Pd3Ag4 (Immm, no. 71)
functional: EAM (force field)
Hill shear modulus: 38.46 GPa
polycrystalline Young's modulus (Hill): 105.2 GPa
Hill-averaged Poisson ratio: 0.368
longitudinal wave velocity of the polycrystalline aggregate: 4.053 km/s
polycrystalline shear wave velocity: 1.852 km/s
θD from the mean sound velocity: 247.2 K

Pd2PtNi5 (Cmmm)
functional: EAM (force field)
Hill shear modulus: 56.43 GPa
polycrystalline Young's modulus (Hill): 153.2 GPa
max. Γ phonon freq. (computed cell): 269.5 cm^-1
excess enthalpy over a mechanical mixture of Cmmm Pt3Ni5 and Cmmm Pd3Ni5: 22.34 meV/atom
Hill-averaged Poisson ratio: 0.358
longitudinal wave velocity of the polycrystalline aggregate: 4.651 km/s

BaNb2O6 (Pbam, no. 55)
functional: SevenNet-0 (machine-learned potential)
Hill shear modulus: 48.09 GPa
polycrystalline Young's modulus (Hill): 124.8 GPa
Hill-averaged Poisson ratio: 0.297

Bi2Te2Se (C2/m, no. 12)
functional: PET-OMAD-S+D3(BJ) (machine-learned potential)
Hill shear modulus: 22.79 GPa
polycrystalline Young's modulus (Hill): 58.24 GPa
Hill-averaged Poisson ratio: 0.278

VFe3Mn2Ge2N2 (Fmm2, no. 42)
functional: SevenNet-0 (machine-learned potential)
Hill shear modulus: 30.09 GPa
polycrystalline Young's modulus (Hill): 84.31 GPa
max. Γ phonon freq. (computed cell): 511.8 cm^-1
Hill-averaged Poisson ratio: 0.401
longitudinal wave velocity of the polycrystalline aggregate: 4.936 km/s
polycrystalline shear wave velocity: 2.006 km/s

BaY2O4 (Fd-3m)
functional: SevenNet-0 (machine-learned potential)
Hill shear modulus: 29.38 GPa
polycrystalline Young's modulus (Hill): 80.28 GPa
elastic tensor component C11: 119.7 GPa
elastic tensor component C12: 90.13 GPa
elastic tensor component C44: 46.45 GPa
Hill-averaged Poisson ratio: 0.366
experiment: BaY2O4 (orthorhombic, Pnma): Young's modulus = 108 GPa

KRbCo4Se4 (Cmmm)
functional: MACE-MPA-0 (machine-learned potential)
Hill shear modulus: 18.54 GPa
polycrystalline Young's modulus (Hill): 47.00 GPa
max. Γ phonon freq. (computed cell): 221.1 cm^-1
excess enthalpy over a mechanical mixture of I4/mmm RbCo2Se2 and I4/mmm KCo2Se2: 1.777 meV/atom
Hill-averaged Poisson ratio: 0.267
longitudinal wave velocity of the polycrystalline aggregate: 3.301 km/s

ZnCdSn2Sb4 (I-4)
functional: PET-MAD-S 1.6 (machine-learned potential)
Hill shear modulus: 20.67 GPa
polycrystalline Young's modulus (Hill): 53.33 GPa
max. Γ phonon freq. (computed cell): 190.8 cm^-1
excess enthalpy over a mechanical mixture of I-42d ZnSnSb2 and I-42d CdSnSb2: 5.332 meV/atom
Hill-averaged Poisson ratio: 0.290
longitudinal wave velocity of the polycrystalline aggregate: 3.518 km/s

Cd3Se2S (F222, no. 22)
functional: PBEsol
remark: doubtful: it relaxed to a cell whose proportions differ from the given one's by over 8%
Hill shear modulus: 15.99 GPa
polycrystalline Young's modulus (Hill): 43.76 GPa
Hill-averaged Poisson ratio: 0.368
longitudinal wave velocity of the polycrystalline aggregate: 3.770 km/s
polycrystalline shear wave velocity: 1.722 km/s
θD from the mean sound velocity: 192.5 K

CaMg3B16 (Pm, no. 6)
functional: MACE-MPA-0 (machine-learned potential)
Hill shear modulus: 91.22 GPa
polycrystalline Young's modulus (Hill): 232.1 GPa
max. Γ phonon freq. (computed cell): 1024 cm^-1
excess enthalpy over a mechanical mixture of Pnma MgB4 and Pnma CaB4: 8.356 meV/atom
Hill-averaged Poisson ratio: 0.272
longitudinal wave velocity of the polycrystalline aggregate: 10.58 km/s

In2TeSe (P-3m1, no. 164)
functional: SevenNet-0+D3(BJ) (machine-learned potential)
Hill shear modulus: 7.15 GPa
polycrystalline Young's modulus (Hill): 19.80 GPa
elastic tensor component C11: 51.05 GPa
elastic tensor component C12: 23.80 GPa
elastic tensor component C13: 15.24 GPa
elastic tensor component C33: 48.74 GPa

Nb3Pd2 (I4/mmm, no. 139)
functional: SevenNet-l3i5 (machine-learned potential)
Hill shear modulus: 22.30 GPa
polycrystalline Young's modulus (Hill): 64.36 GPa
elastic tensor component C11: 226.2 GPa
elastic tensor component C12: 149.1 GPa
elastic tensor component C13: 175.9 GPa
elastic tensor component C33: 259.4 GPa

LaNi3Zn2 (Cmcm)
functional: MACE-MPA-0 (machine-learned potential)
Hill shear modulus: 33.47 GPa
polycrystalline Young's modulus (Hill): 87.73 GPa
Hill-averaged Poisson ratio: 0.311
longitudinal wave velocity of the polycrystalline aggregate: 4.056 km/s
polycrystalline shear wave velocity: 2.126 km/s
θD from the mean sound velocity: 277.2 K

SnAg2InBi (P3m1, no. 156)
functional: PET-MAD-S 1.6 (machine-learned potential)
Hill shear modulus: 11.23 GPa
polycrystalline Young's modulus (Hill): 31.45 GPa
elastic tensor component C11: 67.89 GPa
elastic tensor component C12: 48.97 GPa
elastic tensor component C13: 39.85 GPa
elastic tensor component C33: 83.42 GPa

Na2TlPS4 (I-42m, no. 121)
functional: PET-OMat-S (machine-learned potential)
remark: doubtful: the cell is unstable against strain in DFT
Hill shear modulus: 5.79 GPa
polycrystalline Young's modulus (Hill): 16.10 GPa
elastic tensor component C11: 46.18 GPa
elastic tensor component C12: 16.94 GPa
elastic tensor component C13: 17.56 GPa
elastic tensor component C33: 28.58 GPa

Sc2Au3Ag (P4mm, no. 99)
functional: PET-OMAD-S (machine-learned potential)
Hill shear modulus: 48.50 GPa
polycrystalline Young's modulus (Hill): 128.3 GPa
elastic tensor component C11: 145.8 GPa
elastic tensor component C12: 117.0 GPa
elastic tensor component C13: 84.27 GPa
elastic tensor component C33: 227.3 GPa

GaB5N6 (P-62m, no. 189)
functional: rev-vdW-DF2
Hill shear modulus: 77.98 GPa
polycrystalline Young's modulus (Hill): 194.7 GPa
max. Γ phonon freq. (computed cell): 1444 cm^-1
Hill-averaged Poisson ratio: 0.248

RbKMn2Cl6 (Cmmm, no. 65)
functional: PBEsol
Hill shear modulus: 16.63 GPa
polycrystalline Young's modulus (Hill): 43.33 GPa
maximum spin magnetic moment on a single atom: 4.443 μ_B
excess enthalpy over a mechanical mixture of P4/mbm KMnCl3 and P4/mbm RbMnCl3: 2.286 meV/atom
Hill-averaged Poisson ratio: 0.302
longitudinal wave velocity of the polycrystalline aggregate: 4.393 km/s

MnFe2Co2 (Fmmm, no. 69)
functional: MACE-MPA-0 (machine-learned potential)
Hill shear modulus: 47.91 GPa
polycrystalline Young's modulus (Hill): 130.1 GPa
Hill-averaged Poisson ratio: 0.357
longitudinal wave velocity of the polycrystalline aggregate: 5.107 km/s
polycrystalline shear wave velocity: 2.406 km/s
θD from the mean sound velocity: 358.0 K

BaSrAu6Ga4 (P6/mmm, no. 191)
functional: PET-OMat-S (machine-learned potential)
Hill shear modulus: 19.60 GPa
polycrystalline Young's modulus (Hill): 53.64 GPa
elastic tensor component C11: 84.75 GPa
elastic tensor component C12: 46.57 GPa
elastic tensor component C13: 61.59 GPa
elastic tensor component C33: 127.5 GPa

ZnVO3 (P-1, no. 2)
functional: PET-OMat-S (machine-learned potential)
Hill shear modulus: 24.17 GPa
polycrystalline Young's modulus (Hill): 64.78 GPa
Hill-averaged Poisson ratio: 0.340
longitudinal wave velocity of the polycrystalline aggregate: 5.141 km/s
polycrystalline shear wave velocity: 2.531 km/s
θD from the mean sound velocity: 347.3 K

FeCo3Ni4 (R3m, no. 160)
functional: PET-OMat-S (machine-learned potential)
Hill shear modulus: 81.18 GPa
polycrystalline Young's modulus (Hill): 211.6 GPa
elastic tensor component C11: 328.6 GPa
elastic tensor component C12: 131.0 GPa
elastic tensor component C13: 85.06 GPa
elastic tensor component C33: 351.4 GPa

Hg2ZnSTe2 (I-4m2, no. 119)
functional: Stillinger-Weber (force field)
Hill shear modulus: 17.27 GPa
polycrystalline Young's modulus (Hill): 46.54 GPa
elastic tensor component C11: 72.32 GPa
elastic tensor component C12: 35.62 GPa
elastic tensor component C13: 42.99 GPa
elastic tensor component C33: 71.04 GPa

LaIn2S4 (Cmmm, no. 65)
functional: PET-OMAD-S (machine-learned potential)
Hill shear modulus: 20.83 GPa
polycrystalline Young's modulus (Hill): 54.77 GPa
max. Γ phonon freq. (computed cell): 232.3 cm^-1
Hill-averaged Poisson ratio: 0.315
longitudinal wave velocity of the polycrystalline aggregate: 3.921 km/s
polycrystalline shear wave velocity: 2.039 km/s